{"formula": "Ta3Mn", "sg": "No. 223", "case": "Ta(Mn)^0, Mn-rich environment, 32 atoms per supercell", "xc": "DFT-PBEsol", "formation energy [eV]": 0.76}